Simulation summary

With r2SCAN, we obtain for the point defect Cd<sub>Ga</sub> in Ga<sub>2</sub>MgSiN<sub>4</sub> (I-42m) (1 in 10) a lattice constant a of 4.579 Å, a lattice constant c of 8.516 Å, a mean distance from the doped site to its 4 nearest neighbours of 2.176 Å and a change in volume per atom of 1.941 %.